Calculated properties

Calculations on Sr2MgO2Cl2 [I4/mmm, No. 139] with r2SCAN+rVV10 yield a density ρ of 4.06 g/cm3, an E_hull (compound itself excluded from the hull) of 23 meV atom⁻¹ and an E_coh of 5.00 eV per atom.

As measured, VO2 (C2/m) has a density of 4.05 g/cm³ (VO2(B)). Calculations on vanadium(IV) oxide(B) [C2/m, No. 12] with r2SCAN+U yield a density ρ of 4.04 g/cm3, an E_hull (compound itself excluded from the hull) of 8 meV atom⁻¹ and a D(EF) of 0.25 per eV per atom.

With DFT-r2SCAN, we obtain for ZrTa2C3 [C2/m, No. 12] a density ρ of 11.60 g/cm3, an E_hull (compound itself excluded from the hull) of 0 meV atom⁻¹, an E_coh of 8.23 eV per atom and a D(EF) of 0.26 per eV per atom.

Calculations on Li4Mg9Ta2O16 [R-3m, No. 166] with DFT-r2SCAN yield a density ρ of 4.71 g/cm3, an E_hull (compound itself excluded from the hull) of 52 meV atom⁻¹ and an E_coh of 5.53 eV per atom.

With DFT-r2SCAN, we obtain for MnCo6Ni6B [R-3, No. 148] a density ρ of 8.58 g/cm3, an E_hull (compound itself excluded from the hull) of 139 meV atom⁻¹, an E_coh of 4.69 eV per atom and a D(EF) of 0.92 per eV per atom.

With DFT-r2SCAN, we obtain for Ni4Ga2Ge5 [R-3m, No. 166] a density ρ of 7.64 g/cm3, an E_hull (compound itself excluded from the hull) of 58 meV atom⁻¹, an E_coh of 4.16 eV per atom and a D(EF) of 0.34 per eV per atom.

Calculations on Pd2Cd3In2 [Ibam, No. 72] with DFT-r2SCAN yield a density ρ of 9.43 g/cm3, an E_hull (compound itself excluded from the hull) of 88 meV atom⁻¹, an E_coh of 2.61 eV per atom and a D(EF) of 0.29 per eV per atom.

With r2SCAN+U, we obtain for Sr3LaAl8Th4O24 [R32, No. 155] a density ρ of 7.42 g/cm3, an E_hull (compound itself excluded from the hull) of 95 meV atom⁻¹ and a D(EF) of 0.32 per eV per atom.